DFT results

[r2SCAN+D3(BJ)] ordered In0.5Ga0.5Se, sheet, parallel-stacked bilayer, Se on top of In (remark: doubtful): E_vac − E_VBM = 6.0 eV
[HSE06@PBE] MoSe2, sheet: E_vac − E_VBM = 5.4 eV
[rev-vdW-DF2] tungsten ditelluride (WTe2), sheet, parallel-stacked bilayer, Te on top of Te: E_vac − E_VBM = 4.9 eV
[r2SCAN] SnSe2, sheet: E_vac − E_VBM = 6.3 eV
[vdW-DF-C09] platinum dioxide (PtO2), sheet, parallel-stacked bilayer, O on top of O: E_vac − E_VBM = 7.0 eV
[LDA] InGaS2, sheet, two layers, parallel, S over a deeper S (remark: doubtful): E_vac − E_VBM = 5.8 eV
[r2SCAN] gallium selenide (GaSe), sheet, two monolayers stacked with a 180° twist, selenium above selenium: E_vac − E_VBM = 5.9 eV
[LDA] SnSSe, sheet, parallel-stacked bilayer, Se on top of S (remark: doubtful): E_vac − E_VBM = 6.4 eV
[r2SCAN+rVV10] ScSbTe3, sheet, two layers, turned 180°, Te over Te (remark: doubtful): E_vac − E_VBM = 3.6 eV
[LDA] ZrSeTe, sheet, bilayer, one layer rotated by 180°, Te directly above Zr (remark: doubtful: the smearing may have much effect on the result): E_vac − E_VBM = 5.6 eV
[PBE+D3(BJ)] SnS2, sheet, two layers, parallel, S over S: E_vac − E_VBM = 6.7 eV
[PBEsol+D3(BJ)] BiSbTe3, sheet, parallel-stacked bilayer, Te on top of Sb (remark: doubtful): E_vac − E_VBM = 4.8 eV